Simulation summary

## Pd3Sn (P-6m2), -1.2% biaxial strain in the (0001) plane
PBE results
density of states within about 0.2 eV of the Fermi energy: 0.810 states/eV per atom
average electron speed at the Fermi level: 3.368 10⁵ m/s
total energy per atom referenced to zero strain: 1.773 meV/atom
⟨σ_∥⟩ (tension positive): -1.096 GPa

## ordered Hf0.5Zr0.5O2 (I-4m2, no. 119)
PBE results
average volume per atom: 14.4 Å³ per atom

## Ba3O2Se (P-3m1)
PBEsol results
E_form: -2.28 eV per atom

## GaFeZnO4 (Imma, no. 74)
r2SCAN results
total magnetic moment per atom: 0.00 μ_B/atom

## Ho2CoGeSi3 (Cmcm)
PBE results
E_form: -0.55 eV per atom

## Ga3N2As (Imm2, no. 44)
PBEsol results
average volume per atom: 14.4 Å³ per atom

## TaTiC2 (R-3m, no. 166)
PBEsol results
average volume per atom: 10.5 Å³ per atom

## Zr2Ti2Ge3Si5 (C2)
PBEsol results
E_form: -0.59 eV per atom

## MnTl5F9 (Pmc2_1, no. 26)
PBE+U results
total magnetic moment per atom: 0.20 μ_B/atom

## silicon carbide (R3m, no. 160)
GFN1-xTB (tight binding) results
remark: doubtful: it relaxed to a cell whose proportions differ from the given one's by over 8%
density of states within about 0.2 eV of the Fermi energy: 0.240 states/eV per atom

## gallium phosphide, -3% isotropic strain within the (001) plane
GFN1-xTB (tight binding) results
total energy per atom referenced to zero strain: 14.52 meV/atom
⟨σ_∥⟩ (tension positive): -3.583 GPa

## WTaSe3Te (P3m1)
optB86b-vdW results
density of states within about 0.2 eV of the Fermi energy: 0.601 states/eV per atom